Within r²SCAN, Ga_P at the P core of the 30° Shockley partial dislocation in BP [F-43m] (Burgers vector 1/6⟨112⟩, line along ⟨110⟩, glide plane (111), core structure: glide set, with its core atoms paired along the line, one defect per 12.8 Å of line) is found to have a nearest-neighbor distance of Ga at the dislocation core, charge state -2 of 2.02 Å, a Loewdin partial charge of the gallium atom at the dislocation core, for overall defect charge -2 of 0.22 e, a distance of the lowest-energy site from the dislocation core centre, charge state -2 of 0.9 Å and a ΔV/V (Voronoi) of its most favorable site in the clean core (q = -2) of 9.4 %.